## LiCu2P2 (space group I4/mmm, No. 139), wavelength: 633, thickness: 10
PBE, from the optical spectrum results
plasma frequency of the conduction electrons: 4.71 eV

## InO (space group I4/mmm)
DFT (r2SCAN) results
net magnetic moment μ: 0.00 μ_B/atom